According to r²SCAN+rVV10, an As substitutional on S in ordered GeSe0.75S0.25 [P-1] (ordered alloy) has a unpaired electrons (charge 0) of 1, a unpaired electrons (charge -1) of 0.0 and a local moment on the As atom (charge 0, in its PAW sphere) of 0.09 μB.

At the r²SCAN+rVV10 level, Si on Sn's site in α-SnO [P4/nmm] shows a unpaired electrons (charge +1) of 1 and a local moment on the Si atom (charge +1, in its PAW sphere) of 0.21 μB.